Simulation summary

Crystal; Symmetry; Theory; Distance to the next valence band [eV]
tetragonal SrMgAsF; No. 129; DFT-r2SCAN; 0.00
orthorhombic CsSmGeSe4; No. 19; r2SCAN+rVV10; 0.00
orthorhombic Rb2Te3; No. 62; r2SCAN+rVV10; 0.00
monoclinic Na6BrCl5; No. 12; DFT-r2SCAN; 0.00